DFT results

formula	system	method	remark	result
amorphous WO3 with 4.1 OH per nm² (a model of tungsten's native oxide), carrying the product of O-H* + Ru(EtCp)(NC4H4) → O-Ru(EtCp)* + pyrrole	reaction Ru(EtCp)* + H2 → RuH* + EtCpH, in-plane cell area 1.46 nm²	r2SCAN+rVV10	not checked against measurements; a lower path may exist; includes a rearrangement of the surface; one patch of a glass that a learned potential made; the reference surface relaxed to a lower form	activation barrier (from the adsorbed state) 1.42 eV
bare TiC(100) slab	tricarbonyl(trimethylenemethane)ruthenium adsorbed, in-plane cell area 1.21 nm²	transition-state theory on optB88-vdW//r2SCAN+rVV10	not checked against measurements; a lower, reacted state exists	Arrhenius activation energy of molecular desorption (250 °C) 1.40 eV; log10 of the rate constant of molecular desorption in s⁻¹ (150 °C) 3.6; log10 of the rate constant of molecular desorption in s⁻¹ (250 °C) 6.8; log10 of the rate constant of molecular desorption in s⁻¹ (350 °C) 8.9; log10 of the rate constant of molecular desorption in s⁻¹ (450 °C) 10.5
clean (001) surface of C54-TiSi2	reaction Hf(NMe2)4 → C8H23HfN4* + H* (by C-H scission; Hf(NMe2)4 = tetrakis(dimethylamido)hafnium) at a full inhibitor layer of butanal (bound by butanal → C4H7O* + H*; 3.8 per nm²), less one molecule per cell,, cell footprint 1.57 nm², gas pressure set to 10 Pa	transition-state theory on rev-vdW-DF2//r2SCAN+rVV10	not checked against measurements; a product has no bond to the surface, and might desorb; the inhibitors move aside, over an unknown barrier; the slab has a lower form; with estimated vibrations	log10 of the reverse rate constant in s⁻¹ (250 °C) 12.5
amorphous MoO3 with 4.1 OH per nm² (a model of molybdenum's native oxide)	MoCl5 adsorbed on a full inhibitor layer of acetic acid (bound by AcOH + OH* → C2H3O2* + H2O; 4.1 per nm²), less one molecule per cell,, 1.46 nm² cell, gas at 10 Pa	transition-state theory on optB88-vdW//r2SCAN+rVV10	not checked against measurements; a structure isn't fully relaxed; one patch of a glass that a learned potential made; the reference layer relaxed to a lower form; with estimated vibrations	log10 of the equilibrium fractional coverage by the intact molecule, ignoring reactions (400 °C) -6.2